compound	space group	case	functional	remark	result
gaseous ZrH3(SH)⁻	-	doublet, anion of: trihydrido(sulfanyl)zirconium	ωB97X-D3(BJ)	-	Hirshfeld charge on the Zr atom 0.14 e; Hirshfeld charge on each lone H on the central Zr -0.26 e; Hirshfeld charge on the sulfanyl ligand -0.36 e; Hirshfeld spin population on the Zr atom 0.88; Hirshfeld spin population on each lone H on the central Zr 0.02; Hirshfeld spin population on the sulfanyl ligand 0.07
corundum (Al$_2$O$_3$)	-	Ga substituting for Al, charge +1, spin 1/2, about C1 symmetry, nucleus: Al with 6 O at 1.85 to 1.97 Å, 3.33 Å from the atom with the most spin	r2SCAN on HSE06 geometries	the sign means little, as η is near 1	quadrupole coupling eQVzz/h of ²⁷Al 1.95 MHz
intermetallic CuAl (110) surface	No. 12	outer planes as cut: Al/Al/Al/Cu at depths of 0.0/0.5/0.9/1.4 Å, axes: 12.1 × 4.1 × 6.9 Å	rev-vdW-DF2	not checked against measurements; the surface reconstructs far from this termination	surface energy (at mid-range chemical potentials) 1.43 J/m2; surface energy (Al-poor limit) 1.50 J/m2; surface energy (Al-rich limit) 1.37 J/m2
bare a-InGaZnO$_4$ slab	-	etch step HF(g) → F (on 1 Ga) + H (on 1 O) (HF splitting its H-F bond, starting over Ga and O), cell area 1.16 nm²	r2SCAN+rVV10	not checked against measurements; no saddle was found; one patch of a glass that a learned potential made; the barrier from the intact adsorbed state is unknown	activation barrier (from the start of the path) 0.00 eV
freestanding ZrO$_2$ membrane with (111) faces and 8 cation layers, derived from the monoclinic P21/c polymorph	-	O → 2 F substitution, 4 per 49 Å² on each side	r2SCAN+rVV10	not checked against measurements	change from the bulk in the spacing between cation layers 1 and 2 (counted from the surface, mean of both faces) 2.9 %; change from the bulk in the spacing between cation layers 2 and 3 (counted from the surface, mean of both faces) 0.1 %; change from the bulk in the spacing between cation layers 3 and 4 (counted from the surface, mean of both faces) 0.1 %; change from the bulk in the spacing between cation layers 4 and 5 (counted from the surface, mean of both faces) 0.1 %
bare, unpassivated (10$\bar{1}$0) AlN	-	Cl atom (bonded to Si, and to Al of the surface; one of 2 alike) of intact adsorbed SiH2Cl2, at a coverage of 1.08/nm²	PBEsol ΔSCF on r2SCAN+rVV10 geometries	not checked against measurements; at best metastable, as a reacted form is lower	core-level Cl 2p3/2 binding-energy shift (relative to Cl bonded to Si in gaseous SiH2Cl2) -0.09 eV
the reaction Ta(CH3)3Cl2* + AlH3* → Ta(CH3)3Cl* + AlH3Cl* on Al-terminated Al3Ta(110)	-	-	harmonic transition-state theory on optB88-vdW//rev-vdW-DF2	the same calculation in rev-vdW-DF2 missed its lab check on barriers; an adsorbed state has a lower form, perhaps behind a barrier; a lower path, on which other bonds change too, may exist	log10 of the forward rate constant in s⁻¹ (200 °C, per site at unit coverages) 1.8; log10 of the forward rate constant in s⁻¹ (300 °C, per site at unit coverages) 3.6; log10 of the forward rate constant in s⁻¹ (400 °C, per site at unit coverages) 4.8
H$_2$S adsorbed on the clean Al(111) surface	-	not dissociated, surface concentration 0.91E14 cm-2	r2SCAN+rVV10	some Bader basins are ill defined	net Bader charge on the adsorbate -0.04 e
the gas-phase reaction GeCl4 + HF → GeFCl3 + HCl	-	-	PBE0-D3(BJ)	-	magnitude of the transition state's imaginary frequency 383 cm-1; F-H distance in the transition state (breaking bond) 1.100 Å; Ge-Cl distance in the transition state (breaking bond) 2.502 Å; Cl-H distance in the transition state (forming bond) 1.589 Å; Ge-F distance in the transition state (forming bond) 1.963 Å
one palladium atom on an unsupported InSe monolayer with one selenium vacancy on the upper side	-	TS for passing through the sheet	r2SCAN+rVV10	-	deformation energy of the sheet 0.58 eV
H$_2$O* → OH* + H* on Ru(0001) already carrying 7.9 × 10¹⁴ O adatoms/cm²	-	A = 1.02 nm²	rev-vdW-DF2	this method missed its lab check on clean surfaces' barriers	activation barrier from the adsorbed reactant 1.10 eV; reverse activation barrier from the separately adsorbed products 0.58 eV; energy of the transition state relative to the gas-phase reactant 0.35 eV; energy of the transition state less that on the clean surface, both relative to the gas 0.15 eV
amorphous multicomponent oxide with In, Ga and Zn cations in a mole ratio of 1:3:6	-	O atom (neighbours Zn at 1.91 Å (which has 4 O), Zn at 1.92 Å (4 O), Zn at 2.02 Å (4 O), Zn at 2.16 Å (4 O); 2.51 Å from the defect) at an O vacancy holding two H (charge 0; as two H on metals; the missing O was bonded to 1 Ga and 3 Zn; nearest metals Ga at 1.9 Å, Zn at 2.0 Å, Zn at 2.0 Å, Zn at 2.3 Å and Ga at 3.4 Å)	HSE06 on r2SCAN geometries	such values missed their lab check; a learned potential made the glass; the sign means little, as η is near 1	quadrupole coupling C_Q of ¹⁷O -2.50 MHz; field-gradient asymmetry η 0.97
isolated neutral Y–Te diatomic system	-	lowest-energy state found, classical scattering from the repulsive branch, as a function of c.m. collision energy	scalar-relativistic MP2	not checked against measurements; less sure, as one determinant describes the pair poorly	momentum-transfer cross section (at 100 eV) 5.68 Å²; momentum-transfer cross section (at 300 eV) 3.48 Å²; momentum-transfer cross section (at 1000 eV) 1.89 Å²; momentum-transfer cross section (at 3000 eV) 1.00 Å²
Al(C$_2$H$_5$)F$_2$* → AlF$_2$* + C$_2$H$_5$* on Al/Ir-terminated IrAl(110)	-	-	rev-vdW-DF2	the saddle has no imaginary mode on a rigid slab; an earlier saddle may be higher	Al-C distance in the transition state (breaking bond) 2.83 Å; net Bader charge on the adsorbate in the transition state 0.29 e; zero-point correction to the forward barrier -0.02 eV
initially bare NiSi(010) surface (Pnma, shortest axis b) at an adsorbed Cl coverage of 10.6 nm⁻²	-	removal of one surface atom as NiCl2(g), cell area 1.13 nm²	RPBE//r2SCAN+rVV10	not checked against measurements; a rebuilt layer, which a real surface needn't reach; an upper bound; the starting surface has a lower form	removal energy (at the easiest site found, with any ligands taken from the surface) 2.41 eV
the gas-phase dissociation TiF(OH)2 → TiF(OH) + OH	-	-	B2GP-PLYP-D3(BJ)//ωB97X-D3(BJ)	not checked against measurements	bond dissociation energy at 0 K 5.13 eV
the gas-phase dissociative ionization e⁻ + Ta(O)Me → TaO + CH3⁺ + 2 e⁻	-	-	PBE0-D3(BJ)//ωB97X-D3(BJ)	not checked against measurements	thermochemical threshold energy at 0 K 12.75 eV
F-43m phase of InP with Te-for-P substitution at 6.25% of the P positions (doping level 1.2×10²¹ cm⁻³)	-	regular array of uncharged dopant atoms, r2SCAN+rVV10-optimized cell of the undoped host, spin-orbit effects omitted	HSE06 on r2SCAN geometries	this method missed its lab check; the sampled k-points may miss some valleys	rise of the absorption edge (undoped host with as many electrons in jellium) 1.182 eV; optical effective mass (undoped host with as many electrons in jellium) 0.290 m_e; unscreened plasma energy (undoped host with as many electrons in jellium) 2.41 eV
F$_2$ on 1L h-BN, free-standing	-	coverage 0.74 per nm², reacted: split into F (on N) and F (on B), 1 F-F bond opened	rev-vdW-DF2//r2SCAN+rVV10	not checked against measurements; other products may be lower	reactive adsorption energy from the gas (negative if exothermic) -1.65 eV
baddeleyite-type HfO$_2$	-	Se substituting for O, 3-fold Hf-coordinated O site, mean distance 2.08 Å, total magnetic moment 0 μB for q = +2 and 1 μB for q = +1	HSE	it has rearranged away from the named sites; one charge is never the lowest (negative U); such energies were too low in their lab check	vertical emission energy if radiative (electron capture at charge +2) 1.05 eV; vertical photoionization energy (electron release from charge +1) 5.09 eV
short-circuited capacitor of tetragonal P4mm PbTiO$_3$(001) with Ru-terminated RuAl(001) electrodes	-	17 cation layers, TiO$_2$-terminated, CsCl-type RuAl strained to match the film, abrupt interfaces, single domain	PBEsol on r2SCAN+rVV10 geometries	the same calculation in HSE06 missed its lab check; the electrode is strained by up to 8.0%; carriers spilled into the film in r2SCAN+rVV10, so barriers and fields reflect a pinned band edge, not the interface	electron barrier (interface that the polarization points away from) 0.48 eV; electron barrier (interface that the polarization points toward) -0.28 eV; hole barrier (interface that the polarization points away from) 1.18 eV; hole barrier (interface that the polarization points toward) 1.94 eV
AlSb (aluminum antimonide)	No. 216	intrinsic stacking fault on (111), 3% compressive strain normal to the plane, including the work done against the constant normal stress	PBEsol on r2SCAN geometries	-	step in an electron's potential energy across the fault (going towards the cation face) 0.013 eV
the gas-phase reaction GeF2(OH)2 → GeF2(OH) + OH	-	-	PBE0-D3(BJ)	-	Ge-O distance to the leaving ligand in the reactant 1.727 Å; total Wiberg-Mayer bond order to the leaving ligand 0.86; relaxed force constant of the bond that breaks 470 N/m; Bader charge on the leaving ligand in the reactant -0.59 e; electronic dissociation energy to unrelaxed fragments 440 kJ/mol
Si	-	Hf interstitial, charge +2, spin 1, about C3v symmetry, nucleus: Hf with 10 Si at 2.52 to 2.85 Å, part of the defect and with the most spin	HSE	hardly checked against measurements for such a metal; the ground state is unsure; the orbital term is left out, and may be large; the isotropic part lacks core polarization	isotropic ¹⁷⁷Hf hyperfine coupling a -3.78 MHz; axial ¹⁷⁷Hf hyperfine coupling b (A∥ = a + 2b) -2.17 MHz
gas-phase reaction Al(CH3)ClI → Al(CH3)I + Cl	-	-	a collision-limit estimate on ωB97M-V//PBE0-D3(BJ) with Lindemann falloff	not checked against measurements	log10 of an upper bound on the rate constant in s⁻¹ (300 °C, in 100 Pa of N2) -29.0
porous organosilica glass (SiCOH) with Me/Si = 2/3 (simulation cell: Si$_{27}$C$_{18}$O$_{45}$H$_{54}$)	-	reaction Si-O + H2 → Si-H + H-O of one molecule with one Si-O bond, attack at Si bearing 3 O and 1 C, leaving O 2-fold coordinated by Si with a 128° bond angle, one 1.64 Å bond chosen for low TS and product energies	transition-state theory on r2SCAN+rVV10	not checked against measurements; the glass is a bond-switching model; may be several orders of magnitude too high; no tunnelling or back reaction	log10 of the rate constant in s⁻¹ (once the molecule is beside the bond, 25 °C) -29.0; log10 of the rate per bond in s⁻¹ (in equilibrium with the gas at 1 bar, 25 °C) -36.4
the gas-phase protolysis MoF6 + (CH3)3CNH2 → Mo((CH3)3CNH)F5 + HF	-	-	ωB97X-D3(BJ)	-	Mo-N distance (new bond in the first product) 1.90 Å; Mo-N Mayer bond order (new bond in the first product) 1.34; Hirshfeld charge on the Mo in the first product 1.04 e; H-F distance (new bond in the second product) 0.93 Å; H-F Mayer bond order (new bond in the second product) 0.97
InGaZnO4 (R3m) with W on 25% of the In sites (3.1×10²¹ cm⁻³)	-	crystal with Ga and Zn in separate layers, periodic array of neutral dopants, at the undoped r2SCAN lattice, no spin-orbit coupling	LAK on r2SCAN geometries	not checked against measurements; one dopant per cell can't show mixed charge states; dopant states pin the Fermi level, so the carrier count is an estimate	number of free electrons per dopant 0.13
α-cristobalite SiO$_2$(101) with 4.9 Q3 silanols (single Si-OH) per nm²	-	reaction O-Si(SiCl3)Cl2* + H2O → O-Si(SiCl3)Cl(OH)* + HCl (co-reactant's ligand exchange; following O-H* + Si2Cl6 → O-Si(SiCl3)Cl2* + HCl; the grafted Si is bonded to one O of the surface; SiCl3 = trichlorosilyl), surface supercell of 1.63 nm²	RPBE//r2SCAN+rVV10	not checked against measurements	adsorption energy before reaction (negative if bound) -0.19 eV; reaction energy (from the separated reactants to the separated products) -0.34 eV; reaction energy (from the separated reactants to the adsorbed products, before desorption) -0.31 eV; desorption energy of the gaseous product -0.03 eV
single Al atom on freestanding 1T-HfS$_2$ monolayer with one S vacancy in the top S layer	-	-	r2SCAN+rVV10	this method missed its lab check	binding energy (at its deepest site, against the free atom, positive if bound) 2.70 eV; energy relative to the free atom (at the transition state for passing through) -0.42 eV; energy relative to bulk Al (at its deepest site) 1.03 eV; energy relative to bulk Al (at the transition state for passing through) 3.32 eV; energy relative to an adatom on the pristine sheet (at its deepest site) -0.35 eV; energy relative to an adatom on the pristine sheet (at the transition state for passing through) 1.93 eV
gaseous Zn(C13H30N3S)2 (C13H30N3S has SMILES CC(C)(C)N=S(C)(=NC(C)(C)C)[N-]C(C)(C)C)	-	from the crystal with space group C2/c, 2 formula units per primitive cell, an ordered model of a disordered crystal	rev-vdW-DF2	-	dipole moment 1.48 D; mean Zn-N bond length 2.018 Å
an isolated pair of neutral V and Cs atoms	-	lowest electronic state found, relative to the separate atoms	scalar-relativistic r2SCAN	not checked against measurements; r2SCAN's free V atom has a configuration that isn't the lowest in CCSD(T)	interaction energy (2.8 Å apart) -0.414 eV